Simulation summary

amorphous In-Ga-O with In:Ga = 3:1, In atom (bonded to 6 O; 3.59 Å from the defect) at interstitial H (charge -1; as H on metal; nearest metals Ga at 1.7 Å, In at 2.0 Å, Ga at 2.6 Å, In at 3.6 Å and Ga at 3.7 Å) by r²SCAN (remark: such values missed their lab check, which had only other elements; a learned potential made the glass; usually not the lowest form at this charge) => C_Q(¹¹⁵In) -207 MHz, η (EFG) 0.75
amorphous mixed oxide of indium, gallium and zinc in the atomic proportions 3:1:1, In atom (with a share of the trapped electrons; neighbours O at 2.16, 2.17, 2.30 and 2.36 Å; nearest metal Ga at 2.66 Å; 4.73 Å from the defect) at an O vacancy holding one H (charge -1; as H on metal; the missing O was bonded to 2 In and 1 Ga; nearest metals In at 2.0 Å, Ga at 2.2 Å, In at 2.3 Å, In at 3.4 Å and Ga at 3.6 Å) by HSE06 on r2SCAN geometries (remark: such values missed their lab check, which had only other elements; a learned potential made the glass; metals trap two of the electrons, and in HSE06 such forms are almost never as stable as charge +1) => C_Q(¹¹⁵In) -324 MHz, η (EFG) 0.40
amorphous In-Zn-O with In:Zn = 2:1, In atom (bonded to 5 O; 2.98 Å from the defect) at interstitial H (charge -1; as H on metal; nearest metals In at 1.9 Å, In at 2.0 Å, In at 2.2 Å, In at 3.0 Å and Zn at 3.3 Å) by LAK on r2SCAN geometries (remark: such values missed their lab check, which had only other elements; a learned potential made the glass; usually not the lowest form at this charge; includes a lasting rearrangement of the glass) => C_Q(¹¹⁵In) 318 MHz
amorphous In-Zn-O with In:Zn = 5:1, In atom (bonded to 4 O and 1 H; to 5 O without the defect; 1.99 Å from the defect) at an O vacancy with one H 3.7 Å away (charge -1; as H on metal; the missing O was bonded to 3 In; the metals nearest to the vacant site are In at 1.9 Å, In at 2.0 Å, In at 2.4 Å, In at 2.7 Å and Zn at 4.0 Å) by HSE06 on r2SCAN geometries (remark: such values missed their lab check, which had only other elements; a learned potential made the glass; the structure isn't a minimum in HSE06; it may ionize in a larger cell; metals trap two of the electrons, and in HSE06 such forms are almost never as stable as charge +1) => C_Q(¹¹⁵In) 200 MHz
InGaZnO4 in a low-density amorphous state at 4.75 g/cm³, In atom (bonded to 5 O; 3.65 Å from the defect) at an O vacancy with one H 3.0 Å away (charge -1; as H on metal; the missing O was bonded to 2 In and 1 Zn; the metals nearest to the vacant site are In at 1.4 Å, In at 2.4 Å, Zn at 2.6 Å, Ga at 3.1 Å and In at 3.7 Å) by LAK on r2SCAN geometries (remark: such values missed their lab check, which had only other elements; a learned potential made the glass; metals trap two of the electrons, and in HSE06 such forms are almost never as stable as charge +1) => C_Q(¹¹⁵In) 333 MHz
amorphous In-Ga-O with In:Ga = 2:1, In atom (bonded to 6 O at 2.09 to 2.65 Å), defect-free quenched configuration #3 by r2SCAN with semicore states (remark: such values missed their lab check, which had only other elements; a learned potential made the glass) => C_Q(¹¹⁵In) -185 MHz
amorphous mixed oxide of indium, gallium and zinc in the atomic proportions 10:1:1, In atom (bonded to 5 O; 3.24 Å from the defect) at interstitial H (charge +1; as a hydroxyl; nearest metals In at 2.7 Å, In at 2.7 Å, In at 2.7 Å, In at 3.2 Å and In at 3.2 Å) by r²SCAN (remark: such values missed their lab check, which had only other elements; a learned potential made the glass; the structure isn't a minimum in HSE06) => C_Q(¹¹⁵In) 251 MHz, η (EFG) 0.77
glassy In2O3, In atom (bonded to 5 O; 3.52 Å from the defect) at an O vacancy holding one H (charge +1; as H on metal; the missing O was bonded to 4 In; nearest metals In at 2.3 Å, In at 2.4 Å, In at 2.5 Å, In at 2.6 Å and In at 3.5 Å) by r²SCAN (remark: such values missed their lab check, which had only other elements; a learned potential made the glass) => C_Q(¹¹⁵In) 246 MHz, η (EFG) 0.08
amorphous In-Ga-Zn oxide (In:Ga:Zn = 2:1:3), In atom (neighbours O at 2.03, 2.05, 2.11 and 2.12 Å; nearest metal Zn at 3.15 Å; 2.53 Å from the defect) at interstitial H (charge +1; as a hydroxyl; nearest metals In at 2.5 Å, In at 2.7 Å, In at 2.8 Å, Zn at 2.9 Å and Zn at 3.1 Å) by r²SCAN (remark: such values missed their lab check, which had only other elements; a learned potential made the glass) => C_Q(¹¹⁵In) -159 MHz, η (EFG) 0.63
amorphous In-Ga oxide (In:Ga = 1:1), In atom (bonded to 5 O at 2.00 to 2.34 Å), defect-free, quenched sample 6 by r2SCAN with semicore states (remark: such values missed their lab check, which had only other elements; a learned potential made the glass) => C_Q(¹¹⁵In) -311 MHz
amorphous mixed oxide of indium, gallium and zinc in the atomic proportions 3:2:1, In atom (bonded to 6 O; 3.71 Å from the defect) at interstitial H (charge -1; as H on metal; nearest metals In at 1.8 Å, In at 1.9 Å, Ga at 2.9 Å, Ga at 3.0 Å and Ga at 3.1 Å) by r²SCAN (remark: such values missed their lab check, which had only other elements; a learned potential made the glass; usually not the lowest form at this charge; includes a lasting rearrangement of the glass) => C_Q(¹¹⁵In) -230 MHz, η (EFG) 0.29
amorphous In-Ga-O with In:Ga = 1:5, In atom (bonded to 5 O; 2.48 Å from the defect) at interstitial H (charge -1; as H on metal; nearest metals Ga at 1.5 Å, In at 2.5 Å, Ga at 2.8 Å, Ga at 2.9 Å and Ga at 3.2 Å) by r²SCAN (remark: such values missed their lab check, which had only other elements; a learned potential made the glass; usually not the lowest form at this charge) => C_Q(¹¹⁵In) 125 MHz, η (EFG) 0.23